Simulation summary

As measured, Ge0.25Si0.75 (alloy, amorphous) has a thermal conductivity of 0.76 W/(m K) (298 K, cross-plane, sputtered film) and a thermal conductivity of 0.76 W/(m K) (film, differential 3-omega). According to r2SCAN, ordered Ge0.25Si0.75 (space group #115) has a lattice thermal conductivity κa at room temperature from r2SCAN BTE calculations of 92.48 W m-1 K-1, a BTE-calculated b-direction phonon thermal conductivity κph at room temperature in r2SCAN of 92.48 W m-1 K-1, a phonon thermal conductivity along the c axis at room temperature from r2SCAN Boltzmann transport calculations of 69.92 W m-1 K-1, a phonon mean free path at 50% cumulative lattice thermal conductivity at room temperature (BTE, r2SCAN) of 1210.4 nm, an isotopically pure average lattice thermal conductivity at room temperature (r2SCAN, BTE) of 95.29 W m-1 K-1 and a r2SCAN BTE 4ph share of heat-carrying phonon scattering at room temperature of 6.0 %.
According to r2SCAN, ZnAlSbTe (space group #160) has a lattice thermal conductivity κa at room temperature from r2SCAN BTE calculations of 16.13 W m-1 K-1, a BTE-calculated b-direction phonon thermal conductivity κph at room temperature in r2SCAN of 16.13 W m-1 K-1, a phonon thermal conductivity along the c axis at room temperature from r2SCAN Boltzmann transport calculations of 14.41 W m-1 K-1, a phonon mean free path at 50% cumulative lattice thermal conductivity at room temperature (BTE, r2SCAN) of 92.4 nm, an isotopically pure average lattice thermal conductivity at room temperature (r2SCAN, BTE) of 16.18 W m-1 K-1 and a r2SCAN BTE 4ph share of heat-carrying phonon scattering at room temperature of 15.1 %.
According to r2SCAN+rVV10, ZnSnSbP (space group #9) has a lattice thermal conductivity κa at room temperature from r2SCAN BTE calculations of 13.44 W m-1 K-1, a BTE-calculated b-direction phonon thermal conductivity κph at room temperature in r2SCAN of 13.20 W m-1 K-1, a phonon thermal conductivity along the c axis at room temperature from r2SCAN Boltzmann transport calculations of 13.46 W m-1 K-1, a phonon mean free path at 50% cumulative lattice thermal conductivity at room temperature (BTE, r2SCAN) of 182.6 nm, an isotopically pure average lattice thermal conductivity at room temperature (r2SCAN, BTE) of 14.11 W m-1 K-1 and a r2SCAN BTE 4ph share of heat-carrying phonon scattering at room temperature of 13.0 %.
At the r2SCAN+rVV10 level, HgGa2GeAs4 (space group #121) shows a lattice thermal conductivity κa at room temperature from r2SCAN BTE calculations of 6.06 W m-1 K-1, a BTE-calculated b-direction phonon thermal conductivity κph at room temperature in r2SCAN of 6.06 W m-1 K-1, a phonon thermal conductivity along the c axis at room temperature from r2SCAN Boltzmann transport calculations of 5.34 W m-1 K-1, a phonon mean free path at 50% cumulative lattice thermal conductivity at room temperature (BTE, r2SCAN) of 53.0 nm, an isotopically pure average lattice thermal conductivity at room temperature (r2SCAN, BTE) of 5.88 W m-1 K-1 and a r2SCAN BTE 4ph share of heat-carrying phonon scattering at room temperature of 17.4 %.
At the r2SCAN+rVV10 level, PbAu2F8 (space group #2) shows a lattice thermal conductivity κa at room temperature from r2SCAN BTE calculations of 2.08 W m-1 K-1, a BTE-calculated b-direction phonon thermal conductivity κph at room temperature in r2SCAN of 1.34 W m-1 K-1, a phonon thermal conductivity along the c axis at room temperature from r2SCAN Boltzmann transport calculations of 2.02 W m-1 K-1, a phonon mean free path at 50% cumulative lattice thermal conductivity at room temperature (BTE, r2SCAN) of 14.2 nm, an isotopically pure average lattice thermal conductivity at room temperature (r2SCAN, BTE) of 2.15 W m-1 K-1 and a r2SCAN BTE 4ph share of heat-carrying phonon scattering at room temperature of 13.3 %.
According to r2SCAN, HgBeS2 (space group #122) has a lattice thermal conductivity κa at room temperature from r2SCAN BTE calculations of 2.15 W m-1 K-1, a BTE-calculated b-direction phonon thermal conductivity κph at room temperature in r2SCAN of 2.15 W m-1 K-1, a phonon thermal conductivity along the c axis at room temperature from r2SCAN Boltzmann transport calculations of 1.80 W m-1 K-1, a phonon mean free path at 50% cumulative lattice thermal conductivity at room temperature (BTE, r2SCAN) of 18.9 nm, an isotopically pure average lattice thermal conductivity at room temperature (r2SCAN, BTE) of 2.05 W m-1 K-1 and a r2SCAN BTE 4ph share of heat-carrying phonon scattering at room temperature of 25.0 %.
According to r2SCAN, Cu2Ta4O11 (space group #15) has a lattice thermal conductivity κa at room temperature from r2SCAN BTE calculations of 1.25 W m-1 K-1, a BTE-calculated b-direction phonon thermal conductivity κph at room temperature in r2SCAN of 1.30 W m-1 K-1, a phonon thermal conductivity along the c axis at room temperature from r2SCAN Boltzmann transport calculations of 2.03 W m-1 K-1, a phonon mean free path at 50% cumulative lattice thermal conductivity at room temperature (BTE, r2SCAN) of 2.5 nm, an isotopically pure average lattice thermal conductivity at room temperature (r2SCAN, BTE) of 1.56 W m-1 K-1 and a r2SCAN BTE 4ph share of heat-carrying phonon scattering at room temperature of 20.8 %.
According to r2SCAN, Ca6N3IBr2 (space group #164) has a lattice thermal conductivity κa at room temperature from r2SCAN BTE calculations of 5.31 W m-1 K-1, a BTE-calculated b-direction phonon thermal conductivity κph at room temperature in r2SCAN of 5.31 W m-1 K-1, a phonon thermal conductivity along the c axis at room temperature from r2SCAN Boltzmann transport calculations of 2.46 W m-1 K-1, a phonon mean free path at 50% cumulative lattice thermal conductivity at room temperature (BTE, r2SCAN) of 11.5 nm, an isotopically pure average lattice thermal conductivity at room temperature (r2SCAN, BTE) of 4.40 W m-1 K-1 and a r2SCAN BTE 4ph share of heat-carrying phonon scattering at room temperature of 7.8 %.
According to r2SCAN+rVV10, SiSeS (space group P21/c) has a lattice thermal conductivity κa at room temperature from r2SCAN BTE calculations of 1.26 W m-1 K-1, a BTE-calculated b-direction phonon thermal conductivity κph at room temperature in r2SCAN of 2.98 W m-1 K-1, a phonon thermal conductivity along the c axis at room temperature from r2SCAN Boltzmann transport calculations of 6.03 W m-1 K-1, a phonon mean free path at 50% cumulative lattice thermal conductivity at room temperature (BTE, r2SCAN) of 21.6 nm, an isotopically pure average lattice thermal conductivity at room temperature (r2SCAN, BTE) of 3.39 W m-1 K-1 and a r2SCAN BTE 4ph share of heat-carrying phonon scattering at room temperature of 13.3 %.
According to r2SCAN+rVV10, AlGeSe3 (space group #162) has a lattice thermal conductivity κa at room temperature from r2SCAN BTE calculations of 8.76 W m-1 K-1, a BTE-calculated b-direction phonon thermal conductivity κph at room temperature in r2SCAN of 8.76 W m-1 K-1, a phonon thermal conductivity along the c axis at room temperature from r2SCAN Boltzmann transport calculations of 1.60 W m-1 K-1, a phonon mean free path at 50% cumulative lattice thermal conductivity at room temperature (BTE, r2SCAN) of 73.3 nm, an isotopically pure average lattice thermal conductivity at room temperature (r2SCAN, BTE) of 6.47 W m-1 K-1 and a r2SCAN BTE 4ph share of heat-carrying phonon scattering at room temperature of 3.4 %.
According to r2SCAN, Cs2GeTe4 (space group #62) has a lattice thermal conductivity κa at room temperature from r2SCAN BTE calculations of 0.23 W m-1 K-1, a BTE-calculated b-direction phonon thermal conductivity κph at room temperature in r2SCAN of 0.47 W m-1 K-1, a phonon thermal conductivity along the c axis at room temperature from r2SCAN Boltzmann transport calculations of 0.31 W m-1 K-1, a phonon mean free path at 50% cumulative lattice thermal conductivity at room temperature (BTE, r2SCAN) of 9.0 nm, an isotopically pure average lattice thermal conductivity at room temperature (r2SCAN, BTE) of 0.34 W m-1 K-1 and a r2SCAN BTE 4ph share of heat-carrying phonon scattering at room temperature of 11.1 %.
At the r2SCAN+rVV10 level, CuCd2InS4 (space group #121) shows a lattice thermal conductivity κa at room temperature from r2SCAN BTE calculations of 7.63 W m-1 K-1, a BTE-calculated b-direction phonon thermal conductivity κph at room temperature in r2SCAN of 7.63 W m-1 K-1, a phonon thermal conductivity along the c axis at room temperature from r2SCAN Boltzmann transport calculations of 7.15 W m-1 K-1, a phonon mean free path at 50% cumulative lattice thermal conductivity at room temperature (BTE, r2SCAN) of 146.1 nm, an isotopically pure average lattice thermal conductivity at room temperature (r2SCAN, BTE) of 7.58 W m-1 K-1 and a r2SCAN BTE 4ph share of heat-carrying phonon scattering at room temperature of 25.4 %.
At the r2SCAN level, Y2HgO4 (space group #12) shows a lattice thermal conductivity κa at room temperature from r2SCAN BTE calculations of 5.17 W m-1 K-1, a BTE-calculated b-direction phonon thermal conductivity κph at room temperature in r2SCAN of 5.12 W m-1 K-1, a phonon thermal conductivity along the c axis at room temperature from r2SCAN Boltzmann transport calculations of 4.89 W m-1 K-1, a phonon mean free path at 50% cumulative lattice thermal conductivity at room temperature (BTE, r2SCAN) of 44.4 nm, an isotopically pure average lattice thermal conductivity at room temperature (r2SCAN, BTE) of 4.81 W m-1 K-1 and a r2SCAN BTE 4ph share of heat-carrying phonon scattering at room temperature of 6.9 %.
In the lab, CuAlTe2 (I-42d) shows a thermal conductivity of 0.032 W/(cm K) (chalcopyrite). At the r2SCAN level, chalcopyrite CuAlTe2 shows a lattice thermal conductivity κa at room temperature from r2SCAN BTE calculations of 9.90 W m-1 K-1, a BTE-calculated b-direction phonon thermal conductivity κph at room temperature in r2SCAN of 9.90 W m-1 K-1, a phonon thermal conductivity along the c axis at room temperature from r2SCAN Boltzmann transport calculations of 9.76 W m-1 K-1, a phonon mean free path at 50% cumulative lattice thermal conductivity at room temperature (BTE, r2SCAN) of 150.1 nm, an isotopically pure average lattice thermal conductivity at room temperature (r2SCAN, BTE) of 10.08 W m-1 K-1 and a r2SCAN BTE 4ph share of heat-carrying phonon scattering at room temperature of 16.0 %.
According to r2SCAN+rVV10, Cu2CdSiTeS3 (space group #8) has a lattice thermal conductivity κa at room temperature from r2SCAN BTE calculations of 3.81 W m-1 K-1, a BTE-calculated b-direction phonon thermal conductivity κph at room temperature in r2SCAN of 3.38 W m-1 K-1, a phonon thermal conductivity along the c axis at room temperature from r2SCAN Boltzmann transport calculations of 3.41 W m-1 K-1, a phonon mean free path at 50% cumulative lattice thermal conductivity at room temperature (BTE, r2SCAN) of 147.8 nm, an isotopically pure average lattice thermal conductivity at room temperature (r2SCAN, BTE) of 3.48 W m-1 K-1 and a r2SCAN BTE 4ph share of heat-carrying phonon scattering at room temperature of 15.0 %.
According to r2SCAN, Sc3InS6 (space group R3) has a lattice thermal conductivity κa at room temperature from r2SCAN BTE calculations of 2.75 W m-1 K-1, a BTE-calculated b-direction phonon thermal conductivity κph at room temperature in r2SCAN of 2.75 W m-1 K-1, a phonon thermal conductivity along the c axis at room temperature from r2SCAN Boltzmann transport calculations of 3.14 W m-1 K-1, a phonon mean free path at 50% cumulative lattice thermal conductivity at room temperature (BTE, r2SCAN) of 47.9 nm, an isotopically pure average lattice thermal conductivity at room temperature (r2SCAN, BTE) of 2.88 W m-1 K-1 and a 4ph share of heat-carrying phonon scattering at room temperature in r2SCAN of 5.92 %.